DFT results

DFT (r2SCAN) predicts that Mg3Zn16AlO(OH)20F19 (space group P1) has an average volume per atom of 8.8 A^3/atom.
HSE06+D3 gives scheelite-type NH$_4$IO$_4$ an average volume per atom of 11.1 A^3/atom.
DFT (r2SCAN) predicts that Ti2FeCo5 (space group P4/mmm) has an average volume per atom of 12.1 A^3/atom.
DFT (r2SCAN) predicts that cubic Sc$_7$O$_6$N$_2$ (space group Fm$\bar{3}$m) has an average volume per atom of 11.6 A^3/atom.